When I1 K1 Ni1 O6 (P312) (-1.2% uniaxial strain along [0001]) is calculated with PBEsol, the median energy of the optical transitions is 3.410 eV, the energy relative to the unstrained cell is 0.526 meV/atom and the uniaxial stress, positive in tension is -0.645 GPa.
We ran PBEsol on Ba1 Cu2 F2 Pb1 Se2 (P4mm) and found that its median energy of the optical transitions is 4.048 eV.
When the palladium zinc oxide Pd3ZnO6 (Cmmm) (-1% uniaxial strain along [010]) is calculated with PBEsol, the median energy of the optical transitions is 2.362 eV, the energy relative to the unstrained cell is 0.923 meV/atom and the uniaxial stress, positive in tension is -2.530 GPa.
When N1 O2 Sr1 Ta1 (Pmc21) (+2% uniaxial strain along [010]) is calculated with PBEsol, the median energy of the optical transitions is 5.584 eV, the energy relative to the unstrained cell is 3.682 meV/atom and the uniaxial stress, positive in tension is 4.524 GPa.